Simulation summary

a-SiO$_{2}$ with 4.1 surface OH sites per nm², band of the rock of CH3 bonded to Si (the 2nd highest in wavenumber of 3 such; one mode per cell) at the reacting site after the step O-H* + SiMe3(NEt2) → O-SiMe2(NEt2)* + CH4, in-plane cell area of 1.5 nm² by GGA-PBEsol (remark: not checked against measurements; one small patch, and a learned potential made the glass; the product may have lower forms) -> infrared band strength per cell for out-of-plane polarisation 11 km/mol
Ru at the coincidence-site interface joining Ir(111) to TiN(001), one solute per 1.02 nm² of interface, lattice-matched at 16:11 surface cells with a 4.3° twist, mismatch strain of 3.6% and 0.3% taken up by TiN by r²SCAN (remark: this method missed its lab check; an idealized interface, with no sites tried inside the TiN) -> Δ(2γ_int) per solute atom in the Rice-Wang model, solute on the Ir fracture surface (negative = embrittling) -0.11 eV, change in the Griffith work of interfacial separation due to the solute (solute on the Ir fracture surface) -0.02 J/m^2
a-HfO$_{2}$ with 6.7 surface OH sites per nm², band of the O-H stretch of hydrogen-bonded OH bonded to two Hf (the higher in wavenumber of 2 such; one mode per cell) at the reacting site after the step O-H* + MoO2Cl2 → O-MoO2Cl* + HCl, in-plane cell area of 1.2 nm² by GGA-PBEsol (remark: one small patch, and a learned potential made the glass; the product may have lower forms) -> average interatomic distance in the bonds that stretch 0.990 Å
one C atom on free-standing monolayer 1H-WS2 with two S vacancies, one in each face and as close as they can be by transition-state theory on r²SCAN+rVV10 (remark: not checked against measurements; bonds of the sheet break open; only between two bound sites, not for getting free; leaving the opening costs more; rough, by a factor of ten or more; no tunnelling) -> log_10[k(25 °C)/s⁻¹] for crossing the sheet-penetration barrier from the site where it lands 4.5, log10 of the prefactor for crossing the barrier through the sheet in s⁻¹, from where it lands, 25 °C 13.1, log_10[k(400 °C)/s⁻¹] for crossing the sheet-penetration barrier from the site where it lands 9.3, log10 of the prefactor for crossing the barrier through the sheet in s⁻¹, from where it lands, 400 °C 13.1
aqueous conversion of [Zn(C2H3O2)3(H2O)3]⁻ (octahedral, singlet, ligand bound by 3 carboxyl O) to [Zn(C2H3O2)3]⁻ (octahedral, singlet, ligand bound by 6 carboxyl O), balanced by liquid water; ligand, in any protonation state: acetate by r²SCAN-D4/SMD//B3LYP-D4 with no outer waters (remark: not checked against measurements) -> standard-state Gibbs free energy change (25 °C) -6.7 kJ/mol
4H-SiC, As atom occupying a Si lattice site paired with a N atom occupying a C lattice site (As$_{Si}$–N$_{C}$), lowest-energy configuration for each charge state by HSE (remark: the pair may not be bound; not checked against measurements) -> minimum eigenvalue of the elastic dipole tensor P(q = +2), electron chemical potential at the VBM (positive for a defect that expands the host) -6.5 eV, intermediate principal double-force moment of the defect (elastic dipole, positive = expansive), charge +2, Fermi level at the top of the valence band 2.4 eV, highest elastic dipole principal value for the defect with charge +2, Fermi level at the top of the valence band (expansion positive) 2.9 eV
AlN, Ta atom occupying an Al lattice site (Ta$_{Al}$), total spin moment of 2 μB in the 0 charge state and 3 μB in the -1 charge state by r²SCAN -> mass-weighted displacement ΔQ between charge states 0 and -1 5.35 amu^½ Å, ΔR$_{max}$ between charge states 0 and -1 0.36 Å
hexagonal La2O3 [P-3m1], Ca on La's site by HSE -> d$_{NN}$(Ca–O) at q = +1 2.24 Å, off-center displacement of Ca (charge state +1) 0.30 Å, d$_{NN}$(Ca–O) at q = -1 2.29 Å, off-center displacement of Ca (charge state -1) 0.16 Å
protolytic elimination of HCl from ReCl$_{5}$ + CH$_{3}$OH to form Re(CH$_{3}$O)Cl$_{4}$ in the gas phase by ωB97X-D3(BJ) -> length of the reacting Re–Cl bond in the first reactant 2.29 Å, Mayer bond order (MBO) of the reactive Re–Cl bond in the first reactant 1.04, Hirshfeld atomic charge on rhenium in reactant 1 0.46 e, R_H–O (reacting bond in reactant 2) 0.96 Å, MBO of the reacting H–O bond in reactant 2 0.98
RuO$_{2}$ [P4$_{2}$/mnm], rutile type, shear system (001)[010], other stress components held at zero by r²SCAN -> modulus of rigidity at low strain 123 GPa
CHF$_{3}$ on the GaN(0001) surface with 3/4 ML NH$_{2}$ and 1/4 ML NH$_{3}$ on the top Ga atoms, undissociated, 0.95 molecules/nm² by RPBE-D3//r²SCAN+rVV10 (remark: not checked against measurements; the slab has an unscreened polarization field) -> E$_{ads}$ (negative for stable adsorption) -0.21 eV
O_i near the SiO$_{2}$/4H-SiC interface, polar (0001) and (000-1) faces, 0.3 Å from interface 1 into the 4H-SiC, Si-face (0001) 4H-SiC in contact with SiO$_{2}$, 1×C + 1×Si bonds for Q = 0, 2×Si bonds for Q = -2 by HISS (remark: one site in one model; the defect moves or rebonds away from this site; its depth differs with its charge; the same calculation in HSE06 missed its lab check) -> E$_{t}$ − E$_{v}$ (0/-2), 4H-SiC 2.87 eV
GeO$_{2}$ in the amorphous state, one HF molecule, at one cell's bottleneck, in a ring of 11 Ge and 11 O atoms, centred 2.02 Å from the nearest atom of the undisturbed glass, closest contact H to O 1.41 Å by r²SCAN on r²SCAN+rVV10 geometries (remark: not checked against measurements; a learned potential made the glass) -> activation energy for permeation, from the gas phase to the top of the easiest path through the glass 0.37 eV, E$_{TS}$ − E$_{min}$ for diffusion (TS: highest point of the easiest path through the glass, min: lowest-energy site) 0.84 eV
GaAs, Ga antisite on the As site paired with a Ga antisite on the As site (Ga$_{As}$–Ga$_{As}$), charge +1, spin 1/2, about Cs symmetry, nucleus: Ga with 5 Ga at 2.38 to 2.91 Å, part of the defect, 2.91 Å from the atom with the most spin by HSE (remark: the ground state is unsure) -> net unpaired spin inside the atomic Voronoi polyhedron -0.012 electrons, net p-electron spin within the atom's projector augmented-wave sphere -0.012 electrons
amorphous In-Ga-Zn oxide (In:Ga:Zn = 2:1:2), O atom (neighbours Zn at 2.00 Å (which has 4 O), Zn at 2.08 Å (6 O), In at 2.11 Å (5 O), In at 2.16 Å (5 O); 2.46 Å from the defect) at an O vacancy (charge +2; the missing O was bonded to 2 In and 1 Zn; nearest metals In at 2.3 Å, Zn at 2.6 Å, Zn at 2.8 Å, In at 2.9 Å and Zn at 3.2 Å) by r²SCAN ΔSCF (remark: not checked against measurements; a learned potential made the glass; without the cell's charged background, about 0.2 eV higher per unit of positive charge) -> oxygen 1s core-level binding energy minus its mean value in the film without defects 0.22 eV
ordered inverse spinel Zn2SnO4 [#91], K incorporated on the Zn sublattice, on the 4c site with 4 O neighbours at a mean 1.99 Å by HSE (remark: a lower state may be missing; a charge may not be stable; not checked against measurements) -> no-phonon line energy for electron trapping by the defect in charge state 0 2.64 eV, Franck-Condon shift d$_{FC}$ for capture of an electron by a center of charge 0 0.87 eV, avg. phonon energy (e⁻ capture at q = 0) 58 meV, lower bound on the Huang–Rhys factor S for electron capture in charge state 0 15.0, classical nonradiative multiphonon (NMP) barrier for electron capture in charge state 0 0.89 eV, peak photon energy emitted if electron capture by the 0 charge state is radiative 1.76 eV
HfC [Fm-3m], interstitial Cd diffusion by optB86b-vdW on r²SCAN geometries (remark: not checked against measurements) -> barrier to long-range 3D migration 2.96 eV, solution energy at the highest saddle point, relative to bulk Cd 12.10 eV, energy cost of the true interstitial over the most stable form, where it replaces a host atom on its site 1.70 eV, E$_{m}$ for the direct interstitial mechanism, solute never residing on a host site 1.26 eV
rutile TiO$_{2}$, Cr atom occupying a Ti lattice site (Cr$_{Ti}$), charge -1, spin 3/2, about D2h symmetry, nucleus: Ti with 6 O at 1.89 to 2.00 Å, 2.91 Å from the atom with the most spin, mean of 2 alike by r²SCAN on HSE06 geometries (remark: not checked against measurements) -> nuclear quadrupole coupling constant C$_{Q}$ of ⁴⁷Ti -17.4 MHz
clean Si$_{0.5}$Ge$_{0.5}$(100)-p(2×2) with buckled dimers, C atom (bonded to H, 2 C and Hf; one of 5 alike) of intact adsorbed HfCp(NMe2)3, adsorption density 0.82 nm⁻² by r²SCAN on r²SCAN+rVV10 geometries (remark: one random arrangement of the alloy; partly dissociated, with a bond stretched by over 18%; at best metastable, as a reacted form is lower) -> ground-state q$_{Bader}$(C) -0.18 e, Bader charge of C with the core hole (hole charge included) -1.29 e, adsorbate's uptake of Bader electrons in response to core ionisation (overstates the charge transfer) 0.20, full span of initial-state C 1s XPS shifts within the set of like atoms (highest − lowest) 0.14 eV
decomposition of surface-bound Pt(CH$_{2}$CHCH$_{2}$)$_{2}$ to surface-bound Pt(CH$_{2}$CHCH$_{2}$)(CH$_{2}$CHCH) and H on Si-terminated PtSi(011) (b < a < c) bearing an Pt precoverage of 17.7 per nm², in-plane cell area 1.58 nm² by r²SCAN+rVV10//rev-vdW-DF2 (remark: the same calculation in rev-vdW-DF2 missed its lab check on clean surfaces' barriers; the surface itself rearranges; DFT didn't follow the whole path) -> E$_{TS}$ − E$_{IS}$, with the adsorbed reactant as initial state 1.34 eV
reaction Ti(CH3CH(CH3)O)4* → Ti(CH3CH(CH3)O)3(CH3C(CH3)O)* + H* on Si-terminated C54-TiSi2(111) by r²SCAN+rVV10//rev-vdW-DF2 (remark: this method puts whole depositions too far uphill) -> reaction energy with each species adsorbed separately 0.70 eV
a-InGaZnO (In:Ga:Zn = 2:3:1), O atom (bonded to 3 In and 1 Ga; 3.83 Å from the defect) at interstitial H (charge -1; as H on metal; nearest metals In at 1.9 Å, In at 2.0 Å, Ga at 3.0 Å, Ga at 3.2 Å and In at 3.4 Å) by r²SCAN (remark: not checked against measurements; a learned potential made the glass; the structure isn't a minimum in HSE06; usually not the lowest form at this charge; without the cell's charged background, about 0.2 eV higher per unit of positive charge; with the core hole its sign may differ) -> O 1s binding energy shift in the initial-state approximation, relative to the O mean in the pristine film 0.59 eV, initial-state contribution to the O 1s binding energy shift, referenced to the same atom with no defect present -0.39 eV
zinc-blende SiC (3C, F-43m) containing 7.6×10²⁰ Mg atoms/cm³ in place of 1.56% of the C atoms, neutral impurities periodically arranged on sites of 3m symmetry, undoped crystal's r2SCAN cell dimensions, no spin-orbit interaction by LAK on r²SCAN geometries (remark: not checked against measurements; another form is close in energy, and other methods may prefer it; one dopant per cell can't show mixed charge states) -> ratio of free-carrier concentration in the host bands to dopant concentration 0.00
gaseous SiF3(dmae), name: (2-dimethylaminoethoxy)trifluorosilane by G0W0@ωB97X-D3(BJ)//ωB97X-D3(BJ) (remark: not checked against measurements) -> binding energy of occupied level 26, counted from the highest, with levels of like energy grouped 35.9 eV, binding energy of occupied level 27, counted from the highest, with levels of like energy grouped 36.9 eV